Simulation summary

tetragonal Cs$_2$TlVSe$_4$ (001) surface in I$\bar{4}$2m, no. 121, 11.5 Å film | optPBE-vdW | conduction band minimum below the vacuum level 4.12 eV
tetragonal CaNi$_4$Sb$_2$ (101) surface in I4/mcm, no. 140, 13.5 Å film | SevenNet-l3i5 (machine-learned potential) | surface energy γ 0.96 J m-2
rhombohedral Ag$_3$CuCo$_2$Sn$_2$ in R$\bar{3}$m, no. 166 | r2SCAN | DOS within ~0.4 eV of E$_F$ 0.459 states/eV per atom
monoclinic La$_5$Sn$_2$O$_{12}$ in C2/m, no. 12, aluminum substituting for tin, 1 in 4 | HSE06 | DOS within ~0.4 eV of E$_F$ 0.707 states/eV per atom
tetragonal LaYO$_2$Te (100) surface in I4mm, no. 107, 6.0 Å film | r²SCAN+rVV10 | surface energy γ 1.45 J m-2
orthorhombic TiV$_2$Si$_6$ (001) surface in C222, no. 21, 12.8 Å film | LDA | DOS within ~0.2 eV of E$_F$ 0.640 states/eV per atom
Mg2CdZn5O8 in P3m1, neutral Zn vacancy (site 2 of 5), 64-atom cell, from the pure elements | r²SCAN+D3(BJ)-ATM | energy of formation 6.27 eV
monoclinic NiCu$_2$AgAl in Pm, no. 6 | EAM (force field) | VRH shear modulus G 30.69 GPa | Young's modulus (Voigt–Reuss–Hill average) 84.47 GPa | highest Γ-point phonon frequency of the simulation cell 336.3 1/cm | E$_{mix}$ (ref. NiCu$_3$Al and NiAg$_3$Al, both R3m) 28.64 meV atom⁻¹ | ν$_{VRH}$ 0.376 | aggregate compressional wave velocity V$_P$ 4.506 km s⁻¹